Calculated properties

Al2Ga2Mn3 in C2/m, No. 12 by r2SCAN → Mn–Ga nearest-neighbor distance 2.62 Å, Mn–Al nearest-neighbor distance 2.64 Å
Cu5Pd12Sr2 in R-3m, No. 166 by r2SCAN → σ_abs/V for a small spherical nanoparticle in water at λ = 400–700 nm 18 μm²/μm³, σ_abs/V for a small spherical nanoparticle in water at λ = 700–1350 nm 5.9 μm²/μm³
Au2Ba3 in P-3m1, No. 164 by r2SCAN → mean Bader atomic volume of barium 32.8 Å^3, mean Bader atomic volume of gold 45.3 Å^3
LaSb3 in C2/m, No. 12 by r2SCAN+rVV10 → bare plasma frequency ωpl 4.06 eV, root mean square (RMS) electron velocity on the Fermi surface 7.49 ×10⁵ m/s, ρ·λ 23.4 ×10⁻¹⁶ Ω m², min. plasma freq. 1.74 eV, max. plasma freq. 4.96 eV, resistivity scaling figure of merit ρλ for the best axis 16.1 ×10⁻¹⁶ Ω m²